DFT results

At the r2SCAN+rVV10 level, Mo(CO)6 adsorbed on a full inhibitor layer of butyltrihydroxysilane (bound by Si(nBu)(OH)3 → SiC4H11O3* + ½ H2; 5.6 per nm²) on clean TiN(100) (1.78 nm² supercell) (remark: not checked against measurements) shows a molecular adsorption energy (negative if bound) of -0.32 eV.

At the r2SCAN+rVV10 level, MoCl5 adsorbed on a full inhibitor layer of 3-hexyne (bound by hexyne + H* → C6H11*; 2.8 per nm²), less one molecule per cell, on wurtzite-structure (B4) CoO(0001) with 5.7 bridging OH per nm², standing in for the native oxide of cobalt (1.40 nm² supercell) (remark: not checked against measurements; includes a rearrangement of the surface) shows a molecular adsorption energy (negative if bound) of -3.13 eV.

At the rev-vdW-DF2//r2SCAN+rVV10 level, (cyclopentadienyl)trimethoxohafnium adsorbed on a full inhibitor layer of aniline (bound by aniline + OH* → C6H6N* + H2O; 4.2 per nm²), less one molecule per cell, on a-HfO2 with an OH site density of 6.7 sites/nm² (1.19 nm² supercell) (remark: not checked against measurements; it binds more strongly between the inhibitors; one patch of a glass that a learned potential made) shows a molecular adsorption energy (negative if bound) of -0.82 eV.

According to r2SCAN+rVV10, (tert-butylimido)tris(dimethylamido)tantalum adsorbed on a full inhibitor layer of butanethiol (bound by BuSH → C4H9S* + ½ H2; 5.9 per nm²), less one molecule per cell, on clean Mo(110) (1.54 nm² supercell) (remark: not checked against measurements; its electronic state is in doubt) has a molecular adsorption energy (negative if bound) of -0.67 eV.